{"formula": "bare MgO(100)", "case": "surface Mg atom (bonded to 5 O, and to O of the adsorbate; level with the adsorbate-free surface's top heavy atom; one of 3 alike) beside intact adsorbed W(CO)6, coverage 0.71 per nm²", "xc": "PBEsol ΔSCF on r2SCAN+rVV10 geometries", "remark": "its lab check passed, but had no case like this", "ΔBE(Mg 2p3/2) vs. the substrate peak [eV]": 0.62}